amorphous indium gallium oxide (1:1 In:Ga) with one O replaced by N, charge +1, as N bonded to an O, with O bonded to Ga at 2.02 Å, In at 2.15 Å, In at 2.40 Å, and N bonded to Ga at 1.88 Å, In at 2.17 Å, In at 2.25 Å by r²SCAN (remark: a learned potential made the glass) => R_O-N 1.486 angstrom, harmonic frequency of the defect's highest localized mode with the host clamped 867 cm^-1, net atomic charge of that O from Bader analysis -0.91 e, net atomic charge of that N from Bader analysis -0.88 e
N on O's site in amorphous InGaZnO4 (cooled at 270 K/ps), charge +1, as N bonded to an O, with O bonded to Zn at 2.05 Å, In at 2.19 Å, and N bonded to Ga at 1.97 Å, In at 2.16 Å, In at 2.24 Å by r²SCAN (remark: a learned potential made the glass) => R_O-N 1.491 angstrom, harmonic frequency of the defect's highest localized mode with the host clamped 821 cm^-1, net atomic charge of that O from Bader analysis -0.85 e, net atomic charge of that N from Bader analysis -0.89 e
nitrogen substituting for oxygen in amorphous indium gallium zinc oxide (In:Ga:Zn = 2:1:2), charge +1, as N bonded to an O, with O bonded to Zn at 2.00 Å, In at 2.34 Å, and N bonded to Ga at 1.88 Å, Ga at 1.96 Å, Zn at 2.05 Å by r²SCAN (remark: a learned potential made the glass) => R_O-N 1.532 angstrom, harmonic frequency of the defect's highest localized mode with the host clamped 756 cm^-1, net atomic charge of that O from Bader analysis -0.88 e, net atomic charge of that N from Bader analysis -0.94 e
nitrogen substituting for oxygen in amorphous indium gallium zinc oxide (In:Ga:Zn = 3:1:1), charge +1, as N bonded to an O, with O bonded to In at 2.19 Å, and N bonded to In at 2.12 Å, In at 2.13 Å, In at 2.18 Å by r²SCAN (remark: a learned potential made the glass) => R_O-N 1.468 angstrom, harmonic frequency of the defect's highest localized mode with the host clamped 846 cm^-1, net atomic charge of that O from Bader analysis -0.88 e, net atomic charge of that N from Bader analysis -0.87 e
nitrogen substituting for oxygen in amorphous indium gallium zinc oxide (In:Ga:Zn = 1:4:1), charge +1, as N bonded to an O, with O bonded to Ga at 1.96 Å, In at 2.35 Å, and N bonded to Ga at 1.95 Å, Zn at 1.98 Å, Ga at 1.98 Å by r²SCAN (remark: a learned potential made the glass) => R_O-N 1.542 angstrom, harmonic frequency of the defect's highest localized mode with the host clamped 740 cm^-1, net atomic charge of that O from Bader analysis -0.86 e, net atomic charge of that N from Bader analysis -0.92 e
nitrogen substituting for oxygen in amorphous indium gallium zinc oxide (In:Ga:Zn = 5:1:6), charge +1, as N bonded to an O, with O bonded to Zn at 2.03 Å, In at 2.13 Å, In at 2.54 Å, and N bonded to Zn at 1.97 Å, In at 2.13 Å, In at 2.26 Å by r²SCAN (remark: a learned potential made the glass) => R_O-N 1.508 angstrom, harmonic frequency of the defect's highest localized mode with the host clamped 790 cm^-1, net atomic charge of that O from Bader analysis -0.89 e, net atomic charge of that N from Bader analysis -0.82 e
amorphous indium zinc oxide (2:1 In:Zn) with one O replaced by N, charge +1, as N bonded to an O, with O bonded to In at 2.10 Å, In at 2.40 Å, and N bonded to Zn at 1.91 Å, In at 2.21 Å, In at 2.22 Å by r²SCAN (remark: a learned potential made the glass) => R_O-N 1.516 angstrom, harmonic frequency of the defect's highest localized mode with the host clamped 783 cm^-1, net atomic charge of that O from Bader analysis -0.86 e, net atomic charge of that N from Bader analysis -0.85 e
N on O's site in amorphous In-Ga-Zn oxide (In:Ga:Zn = 5:1:3), charge +1, as N bonded to an O, with O bonded to Zn at 1.88 Å, In at 2.26 Å, Zn at 2.34 Å, and N bonded to Zn at 1.89 Å, Zn at 1.92 Å, In at 2.25 Å by r²SCAN (remark: a learned potential made the glass) => R_O-N 1.528 angstrom, harmonic frequency of the defect's highest localized mode with the host clamped 792 cm^-1, net atomic charge of that O from Bader analysis -0.89 e, net atomic charge of that N from Bader analysis -0.87 e
amorphous gallium zinc oxide (1:5 Ga:Zn) with one O replaced by N, charge +1, as N bonded to an O, with O bonded to Ga at 1.95 Å, Zn at 2.03 Å, Zn at 2.34 Å, and N bonded to Ga at 1.93 Å, Ga at 1.94 Å, Zn at 2.05 Å by r²SCAN (remark: a learned potential made the glass; the holes would rather be in the valence band) => R_O-N 1.514 angstrom, harmonic frequency of the defect's highest localized mode with the host clamped 824 cm^-1, net atomic charge of that O from Bader analysis -0.90 e, net atomic charge of that N from Bader analysis -0.95 e
amorphous indium gallium oxide (1:5 In:Ga) with one O replaced by N, charge +1, as N bonded to an O, with O bonded to In at 2.10 Å, and N bonded to Ga at 1.85 Å, Ga at 1.95 Å by r²SCAN (remark: a learned potential made the glass) => R_O-N 1.497 angstrom, harmonic frequency of the defect's highest localized mode with the host clamped 831 cm^-1, net atomic charge of that O from Bader analysis -0.84 e, net atomic charge of that N from Bader analysis -0.92 e
nitrogen substituting for oxygen in amorphous indium gallium zinc oxide (In:Ga:Zn = 2:2:1), charge +1, as N bonded to an O, with O bonded to Ga at 1.87 Å, In at 2.34 Å, and N bonded to In at 2.09 Å, In at 2.11 Å, In at 2.15 Å by r²SCAN (remark: a learned potential made the glass) => R_O-N 1.559 angstrom, harmonic frequency of the defect's highest localized mode with the host clamped 762 cm^-1, net atomic charge of that O from Bader analysis -0.87 e, net atomic charge of that N from Bader analysis -0.92 e
amorphous indium gallium oxide (1:2 In:Ga) with one O replaced by N, charge +1, as N bonded to an O, with O bonded to Ga at 1.85 Å, and N bonded to Ga at 1.91 Å, In at 2.15 Å, In at 2.16 Å by r²SCAN (remark: a learned potential made the glass) => R_O-N 1.482 angstrom, harmonic frequency of the defect's highest localized mode with the host clamped 869 cm^-1, net atomic charge of that O from Bader analysis -0.85 e, net atomic charge of that N from Bader analysis -0.88 e
amorphous gallium zinc oxide (5:1 Ga:Zn) with one O replaced by N, charge +1, as N bonded to an O, with O bonded to Ga at 1.95 Å, Zn at 2.14 Å, and N bonded to Ga at 1.90 Å, Ga at 1.91 Å, Ga at 2.06 Å by r²SCAN (remark: a learned potential made the glass) => R_O-N 1.510 angstrom, harmonic frequency of the defect's highest localized mode with the host clamped 787 cm^-1, net atomic charge of that O from Bader analysis -0.85 e, net atomic charge of that N from Bader analysis -0.95 e
N on O's site in amorphous In-Ga-Zn oxide (In:Ga:Zn = 2:1:1), charge +1, as N bonded to an O, with O bonded to Ga at 1.93 Å, In at 2.50 Å, In at 2.51 Å, and N bonded to Ga at 1.96 Å, In at 2.11 Å, In at 2.13 Å by r²SCAN (remark: a learned potential made the glass; the holes would rather be in the valence band) => R_O-N 1.537 angstrom, harmonic frequency of the defect's highest localized mode with the host clamped 752 cm^-1, net atomic charge of that O from Bader analysis -0.92 e, net atomic charge of that N from Bader analysis -0.87 e
nitrogen substituting for oxygen in amorphous indium gallium zinc oxide (In:Ga:Zn = 1:1:2), charge +1, as N bonded to an O, with O bonded to Ga at 1.97 Å, Ga at 1.99 Å, and N bonded to Ga at 1.95 Å, Ga at 2.02 Å, Zn at 2.03 Å by r²SCAN (remark: a learned potential made the glass) => R_O-N 1.554 angstrom, harmonic frequency of the defect's highest localized mode with the host clamped 734 cm^-1, net atomic charge of that O from Bader analysis -0.91 e, net atomic charge of that N from Bader analysis -0.91 e